Computed values

Compound  Functional  Remark  Result
P-31c Ti6O(0001) on P63/mmc MoSe2(0001)  r²SCAN+rVV10  -  minimum atom–atom distance between film and substrate 2.53 Å; dipole potential step across the interface 0.135 eV
P6_3/mmc Ti3Al(0001)/Fm-3m ZrO2(111) interface  r²SCAN+rVV10 with HSE06 band edges  this method failed a lab check: a barrier's change between two metals on one substrate  n-SBH 0.726 eV; p-SBH 4.27 eV